trigonal Lu₂O₂S [P3̄m1, trigonal]
functional: r²SCAN, averaged at 300 K, over all directions
avg. m_h*: 0.98 mₑ

orthorhombic Ba₅In₄Sb₆ [Pmmn, orthorhombic]
functional: r²SCAN+rVV10
remark: without LO-TO splitting
ω_max(Γ): 184 cm-1

pyrochlore Cd₂Sb₂O₇
functional: r2SCAN meta-GGA
net magnetic moment μ: 0.0 μ_B/atom

orthorhombic BaY₂ZnO₅(011) surface [Pnma, orthorhombic]
functional: r2SCAN meta-GGA
surface formation energy: 1.1 J/m²